Simulation summary

| compound | case | functional | remark | phonon frequency (below which 50% of the heat is carried) [THz] | phonon mean free path (below which 50% of the heat is carried) [nm] |
|---|---|---|---|---|---|
| ZnTe | substitutional Mg on the Zn site (MgZn), 1e20 neutral defects per cm³ at 300 K, in the relaxation time approximation | HSE06 (partly with r²SCAN force constants) + T-matrix and Boltzmann transport | the same calculation in r2SCAN missed its lab check; the change in the bonds probably reaches beyond the atoms calculated | 0.96 | 410 |
| ZnO | substitutional Au on the Zn site (AuZn), charge state +1, off-center Au, free-carrier scattering neglected, defect concentration 1×10²⁰ cm⁻³, 300 K, RTA | r²SCAN + T-matrix and Boltzmann transport | this method missed its lab check on dopants that give free carriers; the defect's scattering is probably a little low; sensitive to a small gap between the defect's levels | 2.4 | 37 |
| Si | interstitial Co (Coᵢ), defect charge +1, spin moment 2 μ_B, concentration 1·10²⁰ cm⁻³, RTA solution at T = 300 K, neglecting scattering by free electrons and holes | HSE06 (partly with r²SCAN force constants) + T-matrix and Boltzmann transport | the same calculation in r2SCAN missed its lab check on dopants that give free carriers; leaves out scattering by the defect's spin or reorientation | 1.7 | 1400 |
| cubic diamond (C) | substitutional Se impurity (SeC), net charge +1, 1 unpaired e⁻, 1E20 defects/cc, temperature 300 K, relaxation-time approx., free-carrier scattering omitted | HSE06 (partly with r²SCAN force constants) + T-matrix and Boltzmann transport | the same calculation in r2SCAN missed its lab check on dopants that give free carriers; leaves out scattering by the defect's spin or reorientation; from a small supercell, whose images affect the defect strongly | 10 | 100 |